{"formula": "Au/3C-SiC(100) interface", "observed": "Au on SiC (3C): Schottky barrier for electrons = 1.15 eV (300 K, n-type, C-V), Schottky barrier for holes = 1.12 eV (300 K, p-type, I-V)", "xc": "r2SCAN with HSE06 band edges", "remark": "this method failed its lab check", "Schottky barrier Φ_n [eV]": 0.19, "Schottky barrier Φ_p [eV]": 2.03}